Computed values

Formula & Case & Theory & Remark & Result \\
\hline
amorphous SiO$_{2}$ dried to 1.4 free OH per nm², with strained Si atoms exposed & reaction PH3 → PH2* + H* (with the H going to the surface's O, opening one of the surface's Si-O bonds), 1.45 nm² cell & ωB97M-V//r2SCAN+rVV10 & r2SCAN+rVV10 missed its lab check on barriers; one patch of a glass that a learned potential made; the slab has a lower form & barrier height measured from the adsorbed state 1.13 eV; ΔE$_{TS}$ (vs. separated reactants) 0.57 eV \\
mono-H-terminated Si(111), one H per top-layer Si & etch step (*Si)GeHF2 → *SiH + GeF2(g) (GeF2 leaving), 1.15 nm² cell & RPBE//r2SCAN+rVV10 & r2SCAN+rVV10 missed its lab check on barriers & activation energy 1.73 eV; reverse activation energy from the adsorbed products 1.53 eV \\